Calculations on an O atom (bonded to 1 In and 2 Ga; 1.65 Å from the defect) at interstitial H (charge +1; as a hydroxyl; nearest metals In at 2.5 Å, Ga at 2.5 Å, In at 2.6 Å, Ga at 3.0 Å and Ga at 3.0 Å) in a-In–Ga–Zn–O with cation ratio In:Ga:Zn = 1:2:1 with r2SCAN (remark: such values missed their lab check; a learned potential made the glass; includes a lasting rearrangement of the glass) yield an oxygen-17 quadrupolar coupling C_Q of -2.73 MHz and an electric field gradient asymmetry parameter of 0.53.
With rev-vdW-DF2, we obtain for the elementary step SiH$_{2}$CH$_{2}$CHCH$_{2}$* → SiHCH$_{2}$CHCH$_{2}$* + H* at the Ni/Si-terminated (111) surface of NiSi (remark: this method missed its lab check; the barrier may be too low, as DFT didn't follow the whole path) an activation barrier relative to the adsorbed reactant of 0.42 eV.
With LAK on r²SCAN geometries, we obtain for a Ga atom (bonded to 4 O; 2.28 Å from the defect) at interstitial H (charge -1; as H on metal; nearest metals In at 1.7 Å, Zn at 1.9 Å, Ga at 2.3 Å, Ga at 2.9 Å and In at 3.3 Å) in a-In–Ga–Zn–O with cation ratio In:Ga:Zn = 1:3:2 (remark: such values missed their lab check; a learned potential made the glass; usually not the lowest form at this charge) a quadrupole interaction constant C_Q of the ⁷¹Ga nucleus of 21.6 MHz.
With one-shot HSE06 on r²SCAN+rVV10 orbitals and geometries, we obtain for a free-standing (100) slab of polar orthorhombic (Pca21) HfO$_{2}$ with 6 cation layers (polar axis c, 1×2 cell, bare, doped with 1 Ti for Hf per 51 Å² cell, dopants in the middle layers) (remark: not checked against measurements; the doped film is only metastable) a dopant solution energy (rutile TiO$_{2}$ consumed, monoclinic HfO$_{2}$ formed) of 0.058 eV per Ti.
Calculations on the reaction Mo(NtBu)2(NMe2)2 → Mo(NtBu)2(NMe2)* + NMe2* (Mo(NtBu)2(NMe2)2 = bis(tert-butylimido)bis(dimethylamido)molybdenum) on clean platinum (111) surface (surface cell area 1.07 nm², p = 10 Pa) with transition-state theory on rev-vdW-DF2//r²SCAN+rVV10 (remark: this method missed its lab check on sticking probabilities; its electronic state is in doubt; the product can fall back, so it assumes a further step that takes 1 s; the saddle may be that of another motion) yield a log10 of the net turnover frequency in s⁻¹ at 150 °C, neglecting competing reactions of 2.9, a log10 of the net turnover frequency in s⁻¹ at 250 °C, neglecting competing reactions of 2.5, a log10 of the net turnover frequency in s⁻¹ at 350 °C, neglecting competing reactions of 2.2 and a log10 of the net turnover frequency in s⁻¹ at 450 °C, neglecting competing reactions of 1.6.
With ωB97X-D3(BJ), we obtain for the product complex of the gas-phase protolysis Nb((CH3)3CN)(N(CH3)2)3 + HCOOH → Nb((CH3)3CN)(N(CH3)2)2(HCOO) + HN(CH3)2 (multiplicity: singlet) a Nb-N bond length (bond that breaks during the reaction) of 2.42 Å, a MBO(Nb–N) for the bond broken during the reaction of 0.32, a H-O bond length (bond that breaks during the reaction) of 2.44 Å, a MBO(H–O) for the bond broken during the reaction of 0.00, a Nb-O bond distance (bond that forms during the reaction) of 2.27 Å and a Mayer bond order (MBO) of the Nb–O bond created during the reaction of 0.78.
Calculations on a freestanding HfO$_{2}$ membrane with (111) faces and 5 cation layers, derived from the monoclinic P21/c polymorph (F substituted for O at 2 F per O, 4 O replaced per 49 Å² on each face) with r²SCAN+rVV10 (remark: not checked against measurements) yield an average cation Bader charge in cation layer 1 from the surface (averaged over both surfaces) of 2.73 e, an average cation Bader charge in cation layer 2 from the surface (averaged over both surfaces) of 2.65 e and an average cation Bader charge in cation layer 3 from the surface (averaged over both surfaces) of 2.65 e.
Calculations on the removal of one surface atom as Ir(g) on initially bare Ir(100), after adsorbing 10.2 H per nm² (1.18 nm² cell) with rev-vdW-DF2//r²SCAN+rVV10 (remark: not checked against measurements; an upper bound) yield an energy cost of removal at the easiest site found, with any ligands abstracted from the surface of 8.37 eV.
Calculations on the gas-phase reaction Ti(MeCp)(OH)3 → Ti(MeCp)(OH)2 + OH with a collision-limit estimate on CCSD(T)//PBE0-D3(BJ) (remark: not checked against measurements) yield an upper limit of log10 k∞ (k∞ in s⁻¹) at 200 °C of -26.3, an upper limit of log10 k∞ (k∞ in s⁻¹) at 300 °C of -18.6 and an upper limit of log10 k∞ (k∞ in s⁻¹) at 400 °C of -13.2.
Calculations on hydrolytic scission by liquid water of the silicon–nitrogen bond in SiH$_{2}$(NH$_{2}$)-NHSiH$_{3}$ (a cluster representing hydrogen-rich nitride or polysilazane) (associative mechanism, in pure water, 3 extra water molecules treated explicitly) with ωB97M-V/SMD//B3LYP-D4 (remark: this method missed its lab check; in ωB97M-V/SMD it lies below a neighboring minimum, so is no barrier from that side) yield a Gibbs energy ΔG of transition state 3 (hydrogen transfer step) with respect to infinitely separated reactants at 25 °C of 21.0 kJ mol⁻¹.
Calculations on a C atom (bonded to 2 H and 2 C) of intact adsorbed EtCOOH on amorphous Al$_{2}$O$_{3}$ with 7.2 OH groups/nm² (at a coverage of 0.90/nm²) with HSE06 ΔSCF on r²SCAN+rVV10 geometries (remark: not checked against measurements; one small patch, and a learned potential made the glass; the surface is metastable, as it has a lower form) yield a core-level C 1s binding-energy shift (relative to C bonded to 2 H and 2 C in gaseous EtCOOH) of -0.23 eV.
Calculations on an O atom (bonded to 2 In, 1 Ga and 1 Zn; 3.95 Å from the defect) at an O vacancy holding one H (charge -1; as H on metal; the missing O was bonded to 1 In, 1 Ga and 2 Zn; nearest metals In at 1.8 Å, Zn at 2.0 Å, Zn at 2.3 Å, Ga at 2.7 Å and Ga at 3.5 Å) in a-In–Ga–Zn–O with cation ratio In:Ga:Zn = 2:1:1 with HSE06 on r²SCAN geometries (remark: such values missed their lab check; a learned potential made the glass; it may ionize in a larger cell; metals trap two of the electrons, and in HSE06 such forms are almost never as stable as charge +1; the sign means little, as η is near 1) yield an oxygen-17 quadrupolar coupling C_Q of 0.65 MHz.
Calculations on N$_{2}$H$_{4}$* dissociation to 2 NH$_{2}$* on Mo(110) pre-covered with 7.1 F atoms/nm² (supercell area of 1.12 nm²) with RPBE//rev-vdW-DF2 (remark: not checked against measurements; the layer rearranges into a higher form than its reference, and a lower one may exist) yield a reaction energy with each species adsorbed separately of -1.94 eV.
With PBEsol, we obtain for the band of the symmetric N-H stretch of hydrogen-bonded NH2 bonded to Si (the lower in wavenumber of 2 such; 2 modes per cell) at the reacting site after the step N-MoF5* + NH3 → N-MoF4(NH2)* + HF (earlier: MoF6 binds at N-H and loses F as HF; one surface proton had also moved) on β-Si$_{3}$N$_{4}$(0001) with 6.0 NH$_{2}$/nm² and 6.0 NH/nm² (1.5 nm² surface cell) (remark: not checked against measurements; the product may have lower forms; rough, from few k-points) an IR band intensity per simulation cell (sum over both field directions parallel to the surface) of 390 km/mol.
Calculations on the 11 non-hydroxyl O atoms (those within 4 Å of the defect) at interstitial H (charge -1; as a hydroxyl; nearest metals Zn at 2.4 Å, Ga at 2.5 Å, Zn at 3.0 Å, In at 3.2 Å and Ga at 3.3 Å) in amorphous In-Ga-Zn oxide (In:Ga:Zn = 4:2:3) with r2SCAN (remark: not checked against measurements; a learned potential made the glass; it may ionize in a larger cell; metals trap two of the electrons, and in HSE06 such forms are almost never as stable as charge +1; includes a lasting rearrangement of the glass; without the cell's charged background, about 0.2 eV higher per unit of positive charge) yield a mean initial-state O 1s core-level shift (CLS) in binding energy vs. the same atoms without the defect of -0.14 eV.
Calculations on Cl adlayer on the Cu(111) surface (supercell area of 0.9 nm²) with r²SCAN+rVV10//rev-vdW-DF2 yield a ΔE$_{f}$ per adsorbate at 1.1 nm^-2 vs. Cl$_{2}$(g), mean of -2.35 eV, a ΔE$_{f}$ per adsorbate at 3.3 nm^-2 vs. Cl$_{2}$(g), mean of -2.35 eV, a ΔE$_{f}$ per adsorbate at 4.4 nm^-2 vs. Cl$_{2}$(g), mean of -2.37 eV, a ΔE$_{f}$ per adsorbate at 5.5 nm^-2 vs. Cl$_{2}$(g), mean of -2.34 eV, a ΔE$_{f}$ per adsorbate at 6.7 nm^-2 vs. Cl$_{2}$(g), mean of -2.31 eV and a ΔE$_{f}$ per adsorbate at 7.8 nm^-2 vs. Cl$_{2}$(g), mean of -2.24 eV.